Simulation summary

gas-phase dissociative electron attachment e⁻ + SiH2Et → SiH2⁻ + C2H5 | PBE0-D3(BJ)//ωB97X-D3(BJ) (remark: not checked against measurements) | thermochemical onset at 0 K: 1.48 eV
vacancy-compensated, anion-doped Pca2₁ HfO2 with N on 3.12% of anion sites and 1.56% of O sites empty, uniform P → −P switching, polar ↔ spacer layer conversion, unstressed Hf32O61N2 cell | r2SCAN (remark: the same calculation in r2SCAN+rVV10 missed its lab check; another path to the same state is lower; real films switch at far lower fields) | E_c (intrinsic, max. path slope, forward): 19.5 MV/cm | intrinsic coercive field from max. dE/dP along the path, backward switching: 11.3 MV/cm
diamond-cubic Ge [Fd-3m], S on Ge's site next to interstitial O, at the measured lattice, charge 0, C1 symmetry, atom: the defect's O, with 2 Ge as neighbours | r2SCAN | Einstein frequency along the stiffest axis (all other atoms fixed): 789 cm⁻¹ | Einstein wavenumber along the intermediate principal axis (all other atoms fixed): 375 cm⁻¹ | lowest vibrational wavenumber from the single-atom partial Hessian (all other atoms frozen): 126 cm⁻¹
Ti-segregated Mo(110)/TiN(001) coincidence interface, one impurity atom per 0.84 nm², near-coincidence match of 12:10 surface cells, in-plane rotation 26.2°, misfit accommodated by straining TiN -1.9% and -4.1% | r2SCAN (remark: not checked against measurements; an idealized interface, with no sites tried inside the TiN; the fracture surfaces are metastable) | solute free-surface segregation energy, TiN fracture surface vs bulk Mo substitutional site (negative if favourable): 3.56 eV